Crystal & System & Method & Remark & Result \\
\hline
a-Si₃N₄ surface bearing 4.3 NH₂ groups and 4.3 NH groups per nm² & reaction MeSO3H → O3SMe* + H* (by O-H scission, opening one of the surface's Si-N bonds; MeSO3H = methanesulfonic acid), 1.16 nm² surface unit cell & r2SCAN+rVV10 & one patch of a glass that a learned potential made; the slab has a lower form & QTAIM charge of the reacting Si atom at the transition state 3.18 e; QTAIM charge of the reacting N atom at the transition state -1.58 e; QTAIM charge of the reacting O atom at the transition state -1.52 e; QTAIM charge of the reacting H atom at the transition state 0.38 e \\
TMS-capped α-cristobalite SiO₂(101) (2.4 OTMS/nm², 2.4 OH/nm²) & etch step (*O)Si(CH3)3 + HF(g) + H2O(g) → *OH + H2O(g) + SiF(CH3)3(g) (HF breaking the last Si-O back bond, with H2O as the proton's relay), surface unit cell of 1.63 nm² & r2SCAN+rVV10 & - & Bader atomic charge of the reacting silicon atom in the transition-state structure 3.06 e; Bader atomic charge of the reacting fluorine atom in the transition-state structure -0.85 e \\